First-principles data

When SnScCuS4 (Imma, #74) is calculated with DFT-r2SCAN, the DOS-weighted average phonon frequency ω_av is 206 cm⁻¹, the first-moment Debye temperature is 396 K, the maximum phonon gap is 0 cm⁻¹, the zero-point energy is 38.4 meV/atom and the mass-specific isochoric heat capacity at 298 K is 0.447 J/(g K). When FeCoMg14O16 (P4/mmm, #123) is calculated with r2SCAN+U, the average frequency weighted by the Mg partial VDOS is 346 cm⁻¹, the average frequency weighted by the Co partial VDOS is 225 cm⁻¹, the average frequency weighted by the Fe partial VDOS is 227 cm⁻¹ and the average frequency weighted by the O partial VDOS is 440 cm⁻¹. When Mn5Ge3 (P63/mcm) is calculated with DFT-r2SCAN, the average frequency weighted by the Mn partial VDOS is 187 cm⁻¹ and the average frequency weighted by the Ge partial VDOS is 182 cm⁻¹. We ran DFT-r2SCAN on Na2C3O2 (C2/c, #15) and found that its average frequency weighted by the Na partial VDOS is 172 cm⁻¹, its average frequency weighted by the C partial VDOS is 738 cm⁻¹ and its average frequency weighted by the O partial VDOS is 478 cm⁻¹. When HfNaCsO3 (Cmcm, #63) is calculated with DFT-r2SCAN, the average frequency weighted by the Cs partial VDOS is 72 cm⁻¹, the average frequency weighted by the Na partial VDOS is 189 cm⁻¹, the average frequency weighted by the Hf partial VDOS is 167 cm⁻¹ and the average frequency weighted by the O partial VDOS is 397 cm⁻¹. We ran DFT-r2SCAN on alpha-BaZn2As2 (Pnma) and found that its average frequency weighted by the Ba partial VDOS is 83 cm⁻¹, its average frequency weighted by the Zn partial VDOS is 134 cm⁻¹ and its average frequency weighted by the As partial VDOS is 153 cm⁻¹. When Rh2MgBa3O9 (P63/mmc, #194) is calculated with DFT-r2SCAN, the DOS-weighted average phonon frequency ω_av is 303 cm⁻¹, the first-moment Debye temperature is 582 K, the maximum phonon gap is 65 cm⁻¹, the zero-point energy is 56.4 meV/atom and the mass-specific isochoric heat capacity at 298 K is 0.388 J/(g K). When MnV2O6 (C2/c) is calculated with r2SCAN+U, the average frequency weighted by the Mn partial VDOS is 187 cm⁻¹, the average frequency weighted by the V partial VDOS is 402 cm⁻¹ and the average frequency weighted by the O partial VDOS is 421 cm⁻¹. When SnSe2 (Fd-3m, #227) is calculated with r2SCAN+rVV10, the average frequency weighted by the Sn partial VDOS is 130 cm⁻¹ and the average frequency weighted by the Se partial VDOS is 141 cm⁻¹. When Pb3SbBr3 (P21/m, #11) is calculated with r2SCAN+rVV10, the average frequency weighted by the Pb partial VDOS is 58 cm⁻¹, the average frequency weighted by the Sb partial VDOS is 107 cm⁻¹ and the average frequency weighted by the Br partial VDOS is 81 cm⁻¹. When Mo2CuSbO8 (C2/c, #15) is calculated with DFT-r2SCAN, the average frequency weighted by the Cu partial VDOS is 128 cm⁻¹, the average frequency weighted by the Mo partial VDOS is 268 cm⁻¹, the average frequency weighted by the Sb partial VDOS is 154 cm⁻¹ and the average frequency weighted by the O partial VDOS is 429 cm⁻¹. We ran DFT-r2SCAN on MnSrOSe (P21/m, #11) and found that its average frequency weighted by the Sr partial VDOS is 128 cm⁻¹, its average frequency weighted by the Mn partial VDOS is 181 cm⁻¹, its average frequency weighted by the O partial VDOS is 384 cm⁻¹ and its average frequency weighted by the Se partial VDOS is 126 cm⁻¹.